First-principles data

At the r²SCAN level, AgCuPtZn(110) (space group Pmm2, No. 25) (4.5 Å film) shows a surface energy σ of 1.17 J/m^2.